{"compound": "Ba4Co2Ag2CN", "space_group": "I4/mmm", "method": "HISS", "remark": "doubtful: the cell and its end members may not have kept one structure", "Ba2CoAgN–Ba2CoAgC mixing energy (P4/mmm endmembers as reference) [meV atom⁻¹]": -25.61}